Crystal & Symmetry & Case & Functional & Remark & Result \\
\hline
(0 1 0) ZnPdSr₂Si₆ surface & Cm, #8 & 6.6 Å film & WC & doubtful & average DOS within approximately ±0.2 eV of the Fermi level 0.348 states/eV per atom \\
VTaO4 & Cmmm & - & PBEsol & - & average DOS within approximately ±0.2 eV of the Fermi level 0.518 states/eV per atom; spin polarisation of the electronic states near the Fermi level 96.42 %; maximum local spin moment 2.005 μB \\
FeNi & - & film with its surfaces parallel to the (110) planes, about 9 Å thick ({100} on the underlying cubic axes), with Cu for the outermost Fe & PBE & - & average DOS within approximately ±0.2 eV of the Fermi level 0.804 states/eV per atom; spin polarisation of the electronic states near the Fermi level -52.63 %; maximum local spin moment 2.693 μB \\
(1 1 0) niobium metal surface & - & 14.0 Å film & LDA & - & average DOS within approximately ±0.2 eV of the Fermi level 1.427 states/eV per atom \\
(1 0 0) AlBP₂ surface & C2/m, #12 & 17.6 Å film & PBEsol & - & average DOS within approximately ±0.2 eV of the Fermi level 0.156 states/eV per atom \\
PTaC₂ & P3m1, #156 & free-standing 2D crystal, 2 layers & LDA & - & average DOS within approximately ±0.2 eV of the Fermi level 0.265 states/eV per atom \\
(0 1 0) TiHfSi₄ surface & Amm2, #38 & 5.4 Å film & r²SCAN & - & average DOS within approximately ±0.2 eV of the Fermi level 0.791 states/eV per atom \\
(11-20) thallium metal surface & P6₃/mmc, #194 & 5.2 Å film & WC & doubtful & average DOS within approximately ±0.2 eV of the Fermi level 0.717 states/eV per atom \\
(0 1 0) Ti₅ZrN₆ surface & C2/m, #12 & 4.6 Å film & LDA & - & average DOS within approximately ±0.2 eV of the Fermi level 0.493 states/eV per atom \\
FeMn & P4/mmm, #123 & - & AM05 & doubtful & average DOS within approximately ±0.2 eV of the Fermi level 1.528 states/eV per atom; mean carrier speed at the Fermi energy 3.203 10⁵ m/s \\
Al₄Ba & I4/mmm, #139 & - & PBEsol & - & average DOS within approximately ±0.2 eV of the Fermi level 0.271 states/eV per atom \\
RhNiAl2 & P4/mmm & (110) surface, 6.3 Å film & PBEsol & - & average DOS within approximately ±0.2 eV of the Fermi level 0.487 states/eV per atom \\